Simulation summary

r²SCAN+rVV10 predicts that tetragonal tin dioxide (100) on triclinic Te₃SeO₈(001) has a work per unit area to separate the interface into two free surfaces of 0.35 J/m², a shortest interfacial contact distance of 2.16 Å and an interface dipole potential of 1.36 eV.
r²SCAN+rVV10 gives tetragonal strontium peroxide (001) on rhombohedral magnesium cyanamide (011̄2) a work per unit area to separate the interface into two free surfaces of 0.40 J/m², a shortest interfacial contact distance of 2.56 Å and an interface dipole potential of -0.15 eV.
r²SCAN+rVV10 gives the bismuth(0001)/Mo-ended dimolybdenum boride (001) (CuAl2 structure) interface a reversible work per unit area to separate the interface into two free surfaces of 2.39 J/m², a Wad (capped at 2γ_metal) of 0.62 J/m², an equilibrium contact angle of 0 deg and an interlayer distance at the interface of 2.08 Å.
r²SCAN+rVV10 gives hexagonal niobium gallium carbide (0001) on cubic BaNbO₃(100) a work per unit area to separate the interface into two free surfaces of 2.63 J/m², a shortest interfacial contact distance of 2.13 Å and a contact potential difference of 2.38 eV.
r²SCAN+rVV10 gives R-3c LaAlO3(11-20) on Fm-3m PbS(110) a work per unit area to separate the interface into two free surfaces of 0.63 J/m², a shortest interfacial contact distance of 2.57 Å and an interface dipole potential of 0.66 eV.
r²SCAN+rVV10 predicts that orthorhombic dimolybdenum carbide (111) on orthorhombic YCuS₂(100) (remark: this method failed a lab check: work of separation) has a work per unit area to separate the interface into two free surfaces of 1.86 J/m².
r²SCAN+rVV10 predicts that R-3m YOF(0001) on Pnma GeSe(100) has a work per unit area to separate the interface into two free surfaces of 0.31 J/m², a shortest interfacial contact distance of 2.79 Å and an interface dipole potential of 0.06 eV.
r²SCAN+rVV10 gives cubic V₃Ge(110) on cubic magnesium stannide (110) (remark: this method failed a lab check: work of separation) a work per unit area to separate the interface into two free surfaces of 2.69 J/m².